Simulation summary

| Formula | Case | Method | Remark | Result |
|---|---|---|---|---|
| bare tetragonal SrTiO3(001), SrO-ended | ordered monolayer of the alcohol C4H10O (R-OH → RO* + H*, R = butyl, H* on a surface anion) | optB88-vdW on rev-vdW-DF2 geometries | not checked against measurements; a small difference, which magnifies errors | reaction energy per added molecule (on going from 3.30 to 4.95 per nm², negative if favourable) -1.4 eV |
| bare rutile TiO2(110) | ordered monolayer of the carboxylic acid C9H18O2 (R-COOH → RCOO* + H*, R = octyl, H* on a surface anion) | optB88-vdW on rev-vdW-DF2 geometries | not checked against measurements; sensitive to the slab's thickness; a small difference, which magnifies errors | reaction energy per added molecule (on going from 2.61 to 3.49 per nm², negative if favourable) -2.5 eV |
| clean TiN(100) | ordered monolayer of the phosphonic acid C18H39O3P (R-PO(OH)2 → RPO3H* + ½ H2, R = octadecyl) | rev-vdW-DF2 | not checked against measurements; a small difference, which magnifies errors | reaction energy per added molecule (on going from 3.20 to 3.74 per nm², negative if favourable) -4.6 eV; reaction energy per added molecule (on going from 3.74 to 4.48 per nm², negative if favourable) -5.0 eV |
| bare rutile SnO2(110) | ordered monolayer of the carboxylic acid C7H5F9O2 (R-COOH → RCOO* + H*, R = 1H,1H,2H,2H-perfluorohexyl, H* on a surface anion) | optB88-vdW on rev-vdW-DF2 geometries | not checked against measurements; sensitive to the slab's thickness; a small difference, which magnifies errors | reaction energy per added molecule (on going from 1.86 to 2.33 per nm², negative if favourable) -3.2 eV; reaction energy per added molecule (on going from 2.33 to 3.11 per nm², negative if favourable) -2.3 eV |
| clean platinum (111) surface | ordered monolayer of the phosphonic acid C6H6F9O3P (R-PO(OH)2 → RPO3H* + ½ H2, R = 1H,1H,2H,2H-perfluorohexyl) | r2SCAN+rVV10 on rev-vdW-DF2 geometries | not checked against measurements; a small difference, which magnifies errors | reaction energy per added molecule (on going from 2.50 to 3.00 per nm², negative if favourable) -1.6 eV; reaction energy per added molecule (on going from 3.00 to 3.75 per nm², negative if favourable) -1.5 eV |
| clean NiAl(110) | ordered monolayer of the phosphonic acid C11H26NO3P (R-PO(OH)2 → RPO3H* + ½ H2, R = 11-aminoundecyl) | rev-vdW-DF2 | not checked against measurements; a small difference, which magnifies errors | reaction energy per added molecule (on going from 3.46 to 4.33 per nm², negative if favourable) -3.7 eV |